Calculated properties

- trigonal Ni₂Ga₂Al (space group P-3m1): r2SCAN D_calc 6.98 g/cc, energy above the convex hull of competing phases -7 meV atom⁻¹, cohesive energy Ec 4.22 eV atom⁻¹, DOS at EF 0.25 per eV per atom
- tetragonal CsLiCdSe₂ (space group I-4m2): r²SCAN+rVV10 net magnetic moment μ 0.00 μ_B/atom
- monoclinic Mg₅CdO₆ (space group C2/m): HSE06 calculated energy band gap 4.55 eV
- monoclinic Ba₂ZnGa (space group P2₁/m): r2SCAN (remark: the magnetic order is undecided) net magnetic moment μ 0.14 μ_B/atom
- tetragonal Ir₅Si₄(201) surface (space group P4/m): r2SCAN work function Φ 4.91 eV
- rhombohedral Co₈TiSe₁₈ (space group R-3m): r²SCAN+rVV10 D_calc 6.50 g/cc, cohesive energy Ec 3.87 eV atom⁻¹, DOS at EF 0.41 per eV per atom
- V2CuGa4 (space group P4/mbm), (110) surface: r2SCAN work function Φ 3.95 eV
- orthorhombic ordered BiSe₀.₅S₁.₅(132) surface (space group Cmc2₁): r²SCAN+rVV10 E_surf 0.47 J/m^2
- cubic Li₆MgTe₄ (space group Fd-3m): r²SCAN+rVV10 net magnetic moment μ 0.00 μ_B/atom
- monoclinic Sr₃SnI₂ (space group C2/m): r²SCAN+rVV10 bulk modulus B 21 GPa
- orthorhombic HfIrAs(210) surface (space group Pnma): r2SCAN work function Φ 4.29 eV
- hexagonal ScTaC₂ (space group P6₃/mmc): r2SCAN D_calc 8.88 g/cc, energy above the convex hull of competing phases 149 meV atom⁻¹, cohesive energy Ec 7.48 eV atom⁻¹, DOS at EF 0.15 per eV per atom
- monoclinic NiCu₁₀ZnGe₄(001) surface (space group P2₁/m): r2SCAN (remark: on (001), next to Cu, Ni and Zn) r2SCAN energy of H₂ fragments coadsorbed on neighboring sites -0.15 eV
- C11b rhenium disilicide, no spin: r2SCAN calculated energy band gap 0.00 eV [experiment: ReSi2 (phase not stated): band gap 0.12 eV]
- orthorhombic MnSn₃O₈ (space group Pmmm): r²SCAN+rVV10 bulk modulus B 218 GPa
- cubic Ba₂Pa₂O₇ (space group Fd-3m): HSE06 calculated energy band gap 2.75 eV
- tetragonal Hf₂Bi₂N (space group I4/mmm): vdW-DF-cx volume per atom 24.5 Å^3/atom
- monoclinic FeO(ClO₄) (space group C2/c), (130) face: r²SCAN+U+rVV10 E_surf 0.26 J/m^2
- LiTi2Ta3N6 (space group P63/mcm): r2SCAN D_calc 10.30 g/cc, cohesive energy Ec 6.89 eV atom⁻¹, DOS at EF 0.056 per eV per atom
- monoclinic Co₃Pt (space group P2/m): r2SCAN formation energy -0.03 eV atom⁻¹
- Pt4Ag3Au5 (space group P-62m): PBEsol shear modulus 48 GPa, Young's modulus 133 GPa
- triclinic ordered AgCuMg₀.₅Cd₀.₅SiTe₄ (space group P1): derived from a search for surface states (r²SCAN+rVV10) surface band gap as a percentage of the bulk gap at the semi-local level 97 %
- tetragonal ordered HgGe₀.₅Si₀.₅As₂ (space group I-4): r²SCAN+rVV10 net magnetic moment μ 0.00 μ_B/atom
- orthorhombic Ti₅Si₂Te₂ (space group Cmce): r2SCAN bulk modulus B 109 GPa